compound, symmetry, system, theory, remark, result
Ca₂C₃H₃Br₄, #147, -, HSE06, -, calculated energy gap 3.04 eV
Cs2TeSe3, P213, -, r2SCAN+rVV10, -, G-modulus 7 GPa; Young's modulus (Y) 18 GPa
Zn3Zr2TiN6, P31m, -, HSE06, -, net spin moment 0.00 Bohr magnetons per atom
N4 O1 Sc5(001) surface, #87, -, r²SCAN, -, specific surface energy 1.37 J m-2
Au3 Cu1 Ti4, #99, -, PBEsol, -, density ρ 11.11 g cm⁻³; E_compound − E_competing phases 12 meV per atom; density of states at the Fermi energy 0.53 per eV per atom
delafossite AuAlO₂, #166, -, r²SCAN, -, density ρ 9.56 g cm⁻³; E_compound − E_competing phases 12 meV per atom; crystal binding energy relative to isolated atoms 5.24 eV per atom
Rb3Sc3PoSe5, Cm, neutral Se vacancy, r²SCAN, -, change in total cell magnetization due to one vacancy 1.15 μ_B
Ir1 O6 Pb2, #136, -, r²SCAN, the magnetic order is undecided, max. atomic moment 0.51 μ_B; μ0M 0.11 T; unsigned degree of spin polarisation at EF 59 %; min(E_non-FM) − EFM 3.6 meV per magnetic atom
Pd1 Se2 Zn1(101) surface, #131, -, r²SCAN, may be polar, specific surface energy 0.57 J m-2
Al1 Ge1 N2 Ti6, #225, -, r²SCAN, -, ΔEf -1.02 eV per atom
Ge15P8Te3Se, Pm-3n, -, r2SCAN+rVV10, -, bulk modulus B0 84 GPa
Cu1 Li1 S4 Si1 Zn1, #82, -, r²SCAN, -, bulk modulus B0 67 GPa
Al3 Fe1 Ti2(02-21) surface, #166, -, r²SCAN, -, specific surface energy 1.75 J m-2
Al3 Mn1 Ta2, #166, -, "r2SCAN, from the Fermi surface", -, average plasma frequency 2.12 eV
Ta5As4, I4/m, -, r²SCAN, -, G-modulus 79.7 GPa; Young's modulus (Y) 200 GPa
Ga2WN4, Fd-3m, -, r²SCAN, -, atomic volume 10.8 Å³/atom
Ni4 Pb1 Ta1(001) surface, #129, -, RPBE, -, RPBE ΔE_ads(*H) -0.08 eV
C3 Pb1 Sn1 Ta2 Zr2, #156, -, r²SCAN, -, calculated energy gap 0.00 eV
TiSn2O6, Cmm2, -, an optimally tuned hybrid with spin-orbit coupling, -, calculated energy gap 4.37 eV
Ge17 Se2, #166, -, PBEsol, -, ΔEf -0.02 eV per atom
Sr4YBiSe4, I4/m, -, r²SCAN, -, net spin moment 0.00 Bohr magnetons per atom
F5 K2 O1 Sb1, #12, -, r2SCAN+rVV10, -, density ρ 3.79 g cm⁻³; E_compound − E_competing phases 13 meV per atom; crystal binding energy relative to isolated atoms 4.01 eV per atom
LiAg3Ta4O12, R3c, (02-21) surface, r²SCAN, may be polar, specific surface energy 1.24 J m-2
Te4S2O13, Pm, -, r2SCAN+D4, -, density ρ 4.51 g cm⁻³; E_compound − E_competing phases 46 meV per atom
indium borate, #5, point defect Hᵢ, "the study of a defect (r2SCAN, against HSE06's band edges)", -, E_f(defect) at EF = (EV + EC)/2 for the most favorable chemical potentials 0.40 eV
Hf3SnS8, P-3m1, -, r2SCAN+rVV10, -, ΔEf -1.44 eV per atom
F8 Pa1 Tl3, #221, -, PBE0, -, calculated lowest direct bandgap 5.31 eV; density ρ 6.87 g cm⁻³; E_compound − E_competing phases -10 meV per atom
ordered Ta₁.₅Nb₀.₅Si(130) surface, #65, -, PBEsol, -, specific surface energy 2.82 J m-2
Al3 Lu2 Os1(10-12) surface, #194, -, r²SCAN, -, WF 3.71 eV
Al6 O12 Te1, #148, -, r²SCAN, -, net spin moment 0.00 Bohr magnetons per atom
K2 Sn1 Te4 Zr1, #13, -, r2SCAN+rVV10, -, G-modulus 19 GPa; Young's modulus (Y) 48 GPa
Cu1 Ga1 O6 Sc2 Zn1, #10, -, r²SCAN, -, density ρ 4.90 g cm⁻³; E_compound − E_competing phases 23 meV per atom; crystal binding energy relative to isolated atoms 5.62 eV per atom